Computed values

r²SCAN gives Sr2MgReO6 in C2/m an interband ε2 (0.5 eV) of 3.8, an interband ε2 (0.75 eV) of 0.48, an interband ε2 (1 eV) of 0.06, an interband ε2 (1.25 eV) of 0.00, an interband ε2 (1.5 eV) of 0.00 and an interband ε2 (2 eV) of 0.00.
r²SCAN predicts that YGaSi in I4$_1$md has an interband ε2 (3 eV) of 13 and an interband ε2 (5 eV) of 9.7.
r²SCAN predicts that Sr$_2$NiRhGa$_4$ in Amm2 has an interband ε2 (0.5 eV) of 79, an interband ε2 (0.75 eV) of 46, an interband ε2 (1 eV) of 32, an interband ε2 (1.25 eV) of 25, an interband ε2 (1.5 eV) of 18 and an interband ε2 (2 eV) of 9.3.
r²SCAN gives SrScPd$_2$ in P4/mmm an interband ε2 (0.5 eV) of 24, an interband ε2 (0.75 eV) of 32, an interband ε2 (1 eV) of 26, an interband ε2 (1.25 eV) of 23, an interband ε2 (1.5 eV) of 16 and an interband ε2 (2 eV) of 11.
r2SCAN+rVV10 predicts that Ge$_5$SbTe$_4$ in I4/mmm has an interband ε2 (0.5 eV) of 93, an interband ε2 (0.75 eV) of 88, an interband ε2 (1 eV) of 88, an interband ε2 (1.25 eV) of 133, an interband ε2 (1.5 eV) of 89 and an interband ε2 (2 eV) of 31.
r²SCAN predicts that CaPt$_2$ZnAl in I$\bar{4}$m2 has an interband ε2 (3 eV) of 9.4 and an interband ε2 (5 eV) of 4.2.
r²SCAN gives BaPt$_2$SbAs in P2$_1$/m an interband ε2 (3 eV) of 8.6 and an interband ε2 (5 eV) of 8.4.
r²SCAN predicts that Sc$_6$SbP$_2$S$_3$ in C2/m has an interband ε2 (3 eV) of 8.8 and an interband ε2 (5 eV) of 7.4.
r²SCAN predicts that Ba$_2$CuN$_2$ in I4/mmm has an interband ε2 (3 eV) of 2.4 and an interband ε2 (5 eV) of 3.6.
r²SCAN gives TiCoIrAl in F$\bar{4}$3m an interband ε2 (0.5 eV) of 28, an interband ε2 (0.75 eV) of 23, an interband ε2 (1 eV) of 14, an interband ε2 (1.25 eV) of 9.2, an interband ε2 (1.5 eV) of 12 and an interband ε2 (2 eV) of 13.
r²SCAN gives ScMnRuSi2 in I-4m2 an interband ε2 (0.5 eV) of 22, an interband ε2 (0.75 eV) of 20, an interband ε2 (1 eV) of 24, an interband ε2 (1.25 eV) of 32, an interband ε2 (1.5 eV) of 26 and an interband ε2 (2 eV) of 21.
r²SCAN gives Sr2Pt4Sn3Ge in P-4m2 an interband ε2 (0.5 eV) of 46, an interband ε2 (0.75 eV) of 60, an interband ε2 (1 eV) of 44, an interband ε2 (1.25 eV) of 27, an interband ε2 (1.5 eV) of 21 and an interband ε2 (2 eV) of 12.
r²SCAN gives Ag$_2$Nb$_3$TeS$_6$ in Amm2 an interband ε2 (0.5 eV) of 3.4, an interband ε2 (0.75 eV) of 0.64, an interband ε2 (1 eV) of 1.3, an interband ε2 (1.25 eV) of 1.4, an interband ε2 (1.5 eV) of 2.8 and an interband ε2 (2 eV) of 9.5.
r²SCAN gives Y$_3$RhIr$_2$Zn$_3$ in P$\bar{6}$2m an interband ε2 (3 eV) of 14 and an interband ε2 (5 eV) of 6.7.
r²SCAN predicts that SrLa$_2$SnC in P4/mmm has an interband ε2 (0.5 eV) of 24, an interband ε2 (0.75 eV) of 17, an interband ε2 (1 eV) of 16, an interband ε2 (1.25 eV) of 15, an interband ε2 (1.5 eV) of 14 and an interband ε2 (2 eV) of 12.
r²SCAN gives Ca$_5$MgGa$_6$ in Immm an interband ε2 (3 eV) of 8.5 and an interband ε2 (5 eV) of 5.6.